Calculated properties

HSE predicts that V_O with 2 N substituting for 2 adjacent O, near the amorphous HfO2/amorphous InGaZn4O7 interface (0.6 Å into the a-InGaZn4O7 from interface 1) (remark: one site in one model; this method missed its lab check) has an isotropic N-14 hyperfine coupling of the atom with the most spin (charge state +5) of 15.1 MHz. LAK ΔSCF on r2SCAN geometries predicts that an O atom (neighbours Ga at 2.09 Å (which has 5 O), In at 2.18 Å (5 O), In at 2.18 Å (6 O), Zn at 2.29 Å (4 O), In at 2.29 Å (6 O)) in In-Ga-Zn oxide (amorphous, 3:1:1 metal atomic ratio) (quenched structure 7, no defects) (remark: not checked against measurements; a learned potential made the glass) has a core-level O 1s binding-energy shift (relative to its element's mean in the defect-free film) of -0.09 eV.